Calculations on F⁻ production by DEA to gas-phase WF₄Cl₂ with WF₃Cl₂ as the neutral fragment with r2SCAN-D4//ωB97X-D3(BJ) (remark: not checked against measurements) yield a thermodynamic energy threshold E_thr at 0 K of 1.47 eV.
With r2SCAN-D4//ωB97X-D3(BJ), we obtain for the gas-phase dissociative electron attachment e⁻ + PH2(OtBu) → PH(OtBu) + H⁻ (remark: not checked against measurements) a thermodynamic energy threshold E_thr at 0 K of 2.40 eV.
With ωB97M-V//ωB97X-D3(BJ), we obtain for the gas-phase dissociative electron attachment e⁻ + CrO2Me2 → Cr(O)Me2 + O⁻ (remark: not checked against measurements; unsure, as CCSD(T) disagrees; the double hybrid and the other functionals disagree) a thermodynamic energy threshold E_thr at 0 K of 3.14 eV.
With ωB97M-V//ωB97X-D3(BJ), we obtain for O⁻ formation from gaseous HCOOH by electron-induced ion-pair dissociation, leaving HOCH⁺ (parent molecule: formic acid) (remark: not checked against measurements) a thermodynamic energy threshold E_thr at 0 K of 14.90 eV.